{"formula": "diamond (carbon)", "case": "vacancy–vacancy defect pair (V_C–V_C), μ_tot(q = 0) = 2 μB, μ_tot(q = -1) = 1 μB", "xc": "HISS", "remark": "the spin is unsure; may be a broken-symmetry spin state", "mass-weighted displacement ΔQ between the charge states (0/-1) [amu^½ Å]": 0.37, "largest displacement of an atom between the charge states (0/-1) [Å]": 0.06}
{"formula": "H-terminated Si0.5Ge0.5(100)-(2×1) with one H per dimer atom", "case": "etch step (*Ge)(*Si)Si(OH)2 + H2O(g) + H2O(g) → (*Ge)Si(OH)3 + *SiH + H2O(g) (H2O breaking the Si-Si back bond, with a second H2O as the proton's relay; once the site has reacted with 1 H2O), Si site (starting bonds O 1.64, O 1.65, Si 2.36, Ge 2.41 Å) whose 2.36 Å bond is broken, cell area 1.22 nm²", "xc": "HSE06-D3(BJ)//r2SCAN+rVV10", "remark": "not checked against measurements; one random arrangement of the alloy", "co-adsorption energy of both molecules before reaction (negative if bound) [eV]": -1.00, "reaction energy (from the separated reactants to the separated products, at the best site found) [eV]": -0.79}
{"formula": "H-terminated Si(100)-(2×1) with one H per dimer atom", "case": "reaction Si-H* + TaF5 → Si-TaF4* + HF (ligand exchange on a hydrogen-ended surface), A_cell = 1.18 nm²", "xc": "transition-state theory on HSE06-D3(BJ)//r2SCAN+rVV10 with a ωB97M-V cluster correction", "remark": "not checked against measurements", "log10 of the rate of crossing the barrier in s⁻¹ (from the gas at 1 Torr, per free site, 100 °C)": -15.6, "log10 of the rate of crossing the barrier in s⁻¹ (from the gas at 1 Torr, per free site, 200 °C)": -12.0, "log10 of the rate of crossing the barrier in s⁻¹ (from the gas at 1 Torr, per free site, 300 °C)": -9.6, "log10 of the rate of crossing the barrier in s⁻¹ (from the gas at 1 Torr, per free site, 400 °C)": -7.9, "log10 of the rate constant of crossing the barrier in s⁻¹ (from the adsorbed state, 100 °C)": -12.0, "log10 of the rate constant of crossing the barrier in s⁻¹ (from the adsorbed state, 200 °C)": -6.7}
{"formula": "wurtzite ZnO", "sg": "P63mc", "case": "Pt on Zn's site, in its lowest form at each charge", "xc": "DD-r2SCAN", "remark": "the spin is unsure; not checked against measurements", "transition level above valence band (+2/+1) [eV]": 1.00, "pressure coefficient of the transition level's height above the valence band (+2/+1) [meV/GPa]": -26, "pressure coefficient of the transition level's depth below the conduction band (+2/+1) [meV/GPa]": 41}
{"formula": "isolated slab with 5 metal-atom layers built from bulk ferroelectric Pca21 Hf0.5Zr0.5O2 in the (111) orientation", "case": "[001] polar axis, layer-by-layer Hf/Zr ordering, peroxide-type O adsorption on both faces (4 added O per face per 45 Å²)", "xc": "one-shot HSE06 on r2SCAN+rVV10 orbitals and geometries", "remark": "not checked against measurements; the k-mesh can miss a band edge", "ionisation energy (polarization's positive face) [eV]": 7.44, "ionisation energy (polarization's negative face) [eV]": 8.57, "electron affinity (polarization's positive face) [eV]": 3.48, "electron affinity (polarization's negative face) [eV]": 4.60, "computed band gap (counting any surface states) [eV]": 3.97}
{"formula": "amorphous SiO2 with 4.1 OH/nm²", "case": "band of the torsion of OH bonded to Si (one mode per cell) at the reacting site before the step O-H* + O-Ru(EtCp)* → (O)2Ru* + EtCpH (earlier: Ru(EtCp)(dmpd) binds at O-H and loses dmpd as Hdmpd; dmpd = 2,4-dimethylpentadienyl), 1.5 nm² per periodic cell", "xc": "r2SCAN+rVV10", "remark": "such values missed their lab check in r2SCAN+rVV10; one small patch, and a learned potential made the glass", "harmonic wavenumber [cm-1]": 941, "harmonic wavenumber with D in place of H [cm-1]": 679}
{"formula": "O-covered Cu(111) surface", "case": "9.9 × 10¹⁴ O atoms/cm²", "xc": "r2SCAN+rVV10 on rescaled rev-vdW-DF2 geometries", "remark": "the same calculation in rev-vdW-DF2 missed its lab check on pure metals; the layer reconstructs the surface, and other reconstructions may be lower; metastable, as a structure with a displaced host atom lies over 1 eV lower", "mean adsorption energy per O atom (O taken from gaseous H2O minus H2, negative if exothermic) [eV]": 1.21}
{"formula": "reaction Mo(C6H6)* → Mo(cyclo[CCHCHCHCHCH])* + H* on Si-terminated Mo3Si(110) precovered with 17.7 Si per nm²", "case": "slab cell with a surface area of 1.35 nm²", "xc": "harmonic transition-state theory on RPBE//rev-vdW-DF2", "remark": "the surface itself rearranges; the layer rearranges into a lower form than its reference; the barrier may be far too high, as the path may not begin at the reactant's lowest pose; the search may have missed a lower arrangement of the layer; the barrier may be too low, as DFT didn't follow the whole path", "log10 of the backward rate constant in s⁻¹ (300 °C, per site at unit coverages)": 3.4}
{"formula": "MoP", "sg": "P-6m2", "case": "free-standing 0.84 nm thick (10-10) film, 6 atomic layers, unlike faces with the top one P-terminated, with 9.7 O atoms/nm² adsorbed in an ordered layer on the top face", "xc": "PBEsol on rescaled r2SCAN geometries", "remark": "this method missed its lab check on elements' work functions", "work function (mean of the top and bottom faces) [eV]": 5.60}
{"formula": "Cu on Si's site near the interface of pseudomorphic Si0.75Ge0.25 on Si(001)", "case": "Si side of interface 1, 2.0 Å in, site bound to 4 Si", "xc": "DFT (r2SCAN)", "remark": "one site in one model; shallow levels aren't counted", "stable charge with the Fermi level at the VBM of Si0.75Ge0.25 [e]": 0.00, "stable charge with the Fermi level at the CBM of Si0.75Ge0.25 [e]": -2}
{"formula": "zinc-blende ZnTe", "case": "Te-site Cl (Cl_Te), μ_tot(q = 0) = 1 μB, μ_tot(q = -1) = 0 μB", "xc": "DD-r2SCAN", "remark": "one charge is never the lowest (negative U); one vibration describes it poorly; such values missed their lab check", "Huang Rhys factor (charge 0, from the geometry of charge -1)": 52, "effective phonon energy (charge 0, along the 0/-1 configuration coordinate) [meV]": 11, "effective phonon energy (charge -1, along the 0/-1 configuration coordinate) [meV]": 21, "emission width at 0 K (hole capture at charge -1) [eV]": 0.15}
{"formula": "bare Si0.75Ge0.25(001)-2×1", "case": "band of the rock of AsH2 bonded to Si (one mode per cell) at the reacting site after the step AsH3(g) → AsH2* + H* (at the two atoms of one dimer (bare Si and bare Si)), 2.4 nm² per periodic cell", "xc": "DFT (PBEsol)", "remark": "not checked against measurements; the product may have lower forms; rough, from few k-points", "infrared intensity (per cell, summed over both in-plane directions) [km/mol]": 77}
{"formula": "cubic BN (F-43m) with a 6.25% Be fraction on the B sublattice (5.3×10²¹ cm⁻³)", "case": "periodic dopants in charge state q = 0, undoped lattice parameters from r2SCAN, w/o SOC", "xc": "LAK on r2SCAN geometries", "remark": "not checked against measurements", "shift of the valence band edge on doping (aligned at the host's cores) [eV]": 0.206, "spectral weight kept by the valence band edge [%]": 95, "share of the valence band edge on Be [%]": 2.5, "shift of the conduction band edge on doping (aligned at the host's cores) [eV]": 0.202, "spectral weight kept by the conduction band edge [%]": 99, "share of the conduction band edge on Be [%]": 3.1}
{"formula": "ruthenium monosilicide", "sg": "Pm-3m, #221", "case": "vacancy-mediated Au diffusion, Ru-site substitutional–vacancy pair, vacancy also on the Ru site", "xc": "optB86b-vdW on r2SCAN geometries", "remark": "not checked against measurements; may not be converged with the cell's size", "solute-vacancy binding energy (positive if they attract) [eV]": 0.49}
{"formula": "β-gallium oxide", "case": "Ca–H defect pair (Ca_Ga–H_i), charge state 0, at the Ga site coordinated by 6 O at 1.94–2.07 Å", "xc": "DFT (r2SCAN)", "Bader charge of O (one atom 0.9 Å from the defect's centre) [e]": -1.36, "Bader charge of Ga (one atom 2.4 Å from the defect's centre, the lower in value of 2 sorts there) [e]": 1.90, "Bader charge of Ga (one atom 2.4 Å from the defect's centre, the higher in value of 2 sorts there) [e]": 1.99, "Bader charge of O (one atom 2.5 Å from the defect's centre) [e]": -1.33, "Bader charge of O (one atom 2.6 Å from the defect's centre) [e]": -1.32, "Bader charge of O (one atom 2.8 Å from the defect's centre) [e]": -1.31}
{"formula": "an extra Ni atom in borosilicate glass with four B to 15 Si", "case": "Fermi level at mid-gap", "xc": "DD-PBE0 on r2SCAN geometries", "remark": "not checked against measurements; the glass is a bond-switching model", "most stable charge state [e]": 1}